Simulation summary

CaAu2Ga5 in C2/m, no. 12 / DFT-r2SCAN / Re εr at 633 nm wavelength -11 / dielectric loss factor ε″ at 633 nm wavelength 31
NbB in Pnma, no. 62 / DFT-r2SCAN / Re εr at 633 nm wavelength 2.7 / dielectric loss factor ε″ at 633 nm wavelength 24
TiCrGe in I4/mmm, no. 139 / DFT-r2SCAN / Re εr at 633 nm wavelength -1.2 / dielectric loss factor ε″ at 633 nm wavelength 23
Y4Mg3 in P6/mmm, no. 191 / DFT-r2SCAN / Re εr at 633 nm wavelength -7.4 / dielectric loss factor ε″ at 633 nm wavelength 16
Au2ZrGe in P4/mmm, no. 123 / DFT-r2SCAN / Re εr at 633 nm wavelength -0.13 / dielectric loss factor ε″ at 633 nm wavelength 27
Pd2Pt3Zn4 in P-3m1 / DFT-r2SCAN / Re εr at 633 nm wavelength -9.3 / dielectric loss factor ε″ at 633 nm wavelength 15
Pd5CuAl4 in P4/mmm, no. 123 / DFT-r2SCAN / Re εr at 633 nm wavelength -11 / dielectric loss factor ε″ at 633 nm wavelength 7.5
RuRh2 in I4/mmm / DFT-r2SCAN / Re εr at 633 nm wavelength -36 / dielectric loss factor ε″ at 633 nm wavelength 41
La2Sc2O5 in Imma, no. 74 / DFT-r2SCAN / Re εr at 633 nm wavelength 4.7 / dielectric loss factor ε″ at 633 nm wavelength 2.9
MgAu2Ga3 in Immm, no. 71 / DFT-r2SCAN / Re εr at 633 nm wavelength -12 / dielectric loss factor ε″ at 633 nm wavelength 26
NbMoGe in Pnma, no. 62 / DFT-r2SCAN / Re εr at 633 nm wavelength 3.7 / dielectric loss factor ε″ at 633 nm wavelength 23
Sc3Ru2Ir in P-3m1 / DFT-r2SCAN / Re εr at 633 nm wavelength 4.3 / dielectric loss factor ε″ at 633 nm wavelength 12